Simulation summary

| crystal | symmetry | system | theory | volume [Å^3/atom] |
|---|---|---|---|---|
| tetragonal ZrIrGa5 intermetallic | #123 | +2% (001) biaxial strain | PBEsol | 17 |